First-principles data

| crystal | case | functional | AMSET electron mobility along the second-best axis at 300 K [cm2/V·s] | fraction of electron scattering due to polar phonons in the pure crystal at 300 K [%] | polar optical phonon scattering rate of electrons in the pure crystal at 300 K [per ps] | μ_e (n = 10¹⁹ cm⁻³, 300 K, AMSET) [cm2/V·s] | AMSET n-type conductivity at 300 K for n = 10¹⁹ cm⁻³ [S/cm] | maximum n-type power factor along the best axis at 300 K (AMSET) [μW/(cm K²)] |
|---|---|---|---|---|---|---|---|---|
| cubic Th3P4-type trititanium tetranitride | temperature: 300, carriers: electrons, doping: 19 | r²SCAN | 413 | 96 | 8.6 | 390 | 625 | 27.6 |
| chalcopyrite BeSnP2 | temperature: 300, carriers: electrons, doping: 19 | r²SCAN | 563 | 92 | 11.5 | 197 | 316 | 42.6 |